LDA predicts that the (11-20) surface of 4H-Ag (P63/mmc) (4.3 Å film) (remark: doubtful) has a density of states within about 0.2 eV of the Fermi level of 0.474 states/eV per atom.
GGA-PBEsol gives an As-on-Hg substitution (site 1 of 2) in Hg₂Cd₄SSe₅ (R3) (1 in 4) (remark: doubtful) a substitution energy of 1.86 eV.
GGA-PBEsol gives a C-on-N substitution (5-fold site) in Nb₄N₅ (I4/m) (1 in 20) a density of states within about 0.4 eV of the Fermi level of 0.237 states/eV per atom.
HSE12s gives NiPt₄Co₂Fe₃ (Pmm2) a magnetic moment of 1.69 μB/atom.
SG4 predicts that Al substituting for Sn (site 2 of 3) in AuCu2Sn3 (P-3m1) (1 in 18) (remark: doubtful: it includes the strain energy of another functional's geometry) has a substitution energy of 0.05 eV.
PET-MAD-S 1.6 (machine-learned potential) gives Cs3NaTe4 (Immm) a formation energy of -1.00 eV/atom.
HSE gives a Bi-on-Ir substitution in Ir₃Ca₅O₁₂ (P6̄2m) (1 in 6) a density of states within about 0.4 eV of the Fermi level of 0.254 states/eV per atom.
LDA predicts that a (101̄0)-oriented surface of Cu₄PtCo (P3̄m1) (4.5 Å film) has a magnetic moment of 0.28 μB/atom.
v2-sregTM predicts that the (001) surface of MgPd2As (Cmcm) (14.4 Å film) has a work function of 4.12 eV.
HSE gives AlPt₅ (P4/mmm) (remark: doubtful: it includes the strain energy of another functional's geometry) a formation energy of -0.48 eV/atom.
GGA-PBEsol predicts that a (110)-oriented surface of Ag₂AuMg₃ (P4/mmm) (9.3 Å film) has a work function of 4.04 eV.
r2SCAN+SOC predicts that a neutral Se-on-Te antisite defect (site 3 of 6) in ordered MoS₀.₂₅Se₀.₂₅Te₁.₅ (Cm) (24-atom cell, from the pure elements) (remark: doubtful: it includes the strain energy of another functional's geometry) has a formation energy of -0.73 eV.
HSE12s gives Ba2In3Bi2 (C2/m) a density of states within about 0.2 eV of the Fermi level of 0.397 states/eV per atom.
r2SCAN+rVV10 gives an In-on-Pb substitution in zero-dimensional perovskite PbCs₄Br₆ (R3̄c) (1 in 4) a net spin moment of the cell of 1 μB and a largest spin moment on one atom of 0.389 μB.
r2SCAN+SOC gives a Sb-on-Mg substitution in SnCuMgS₄ (Imma) (1 in 4) a density of states within about 0.4 eV of the Fermi level of 0.444 states/eV per atom.
GGA-PBEsol predicts that the (100) surface of Cd4MnS4Se (I-4) (4.6 Å film) has a magnetic moment of 0.50 μB/atom.
GGA-PBEsol gives a (110) film of Cs2NaScH6 (about 9 Å thick, with F for the outermost H) an electron affinity of 2.45 eV.
r2SCAN+rVV10 predicts that a (112̄0)-oriented surface of Bi₂SrLi₄ (R3̄m) (4.8 Å film) has an ionization potential of 3.50 eV.
r2SCAN+rVV10 predicts that Fe substituting for Cd in CdCN2 (R-3m) (1 in 13) (remark: doubtful: the run may have ended in a false, metastable or unconverged electronic or spin state) has a substitution energy of 0.71 eV.
GGA-PBEsol gives a (010)-oriented surface of AlCuSSe (Cc) (15.3 Å film) an electron affinity of 3.99 eV.
GGA-PBEsol gives a (112̄0)-oriented surface of ZrHfCTe (P3̄m1) (8.7 Å film) a surface energy of 1.84 J/m2.
HSE predicts that InPd₈ (I4/mmm) (remark: doubtful: it includes the strain energy of another functional's geometry) has a formation energy of -0.31 eV/atom.
GGA-PBEsol predicts that an Ag-on-Au substitution in AuNiPd₂ (P4/mmm) (25% Ag) has a density of states within about 0.4 eV of the Fermi level of 1.110 states/eV per atom, a spin polarisation near the Fermi level of -50.51 %, a net spin moment of the cell of 5.465 μB and a largest spin moment on one atom of 0.879 μB.
GGA-PBEsol predicts that an Ag-on-Ti substitution (site 1 of 2) in D024 Pt₃Ti (1 in 8) has a density of states within about 0.4 eV of the Fermi level of 0.574 states/eV per atom.